Simulation summary

| Formula | System | Theory | Remark | Core-level N 1s binding-energy shift (relative to N bonded to C and Mo in gaseous Mo(NtBu)2(NMe2)2) [eV] | Initial-state part of the N 1s shift (relative to N bonded to C and Mo in gaseous Mo(NtBu)2(NMe2)2) [eV] | Final-state (screening) part of the N 1s shift (relative to N bonded to C and Mo in gaseous Mo(NtBu)2(NMe2)2) [eV] |
|---|---|---|---|---|---|---|
| amorphous SiO<sub>2</sub> surface with OH at an areal density of 4.1 nm⁻² | N atom (in C8H18MoN2; bonded to C and Mo; one of 2 alike) of the adsorbed product of the step O-H* + O-Mo(NtBu)2(NMe2)* → (O)2Mo(NtBu)2* + HNMe2 (earlier: Mo(NtBu)2(NMe2)2 binds at O-H and loses NMe2 as HNMe2), surface coverage 0.69 nm⁻² | r²SCAN ΔSCF on r²SCAN+rVV10 geometries | not checked against measurements; one small patch, and a learned potential made the glass; the surface is metastable, as it has a lower form; the product may have lower forms | 1.11 | 1.53 | -0.42 |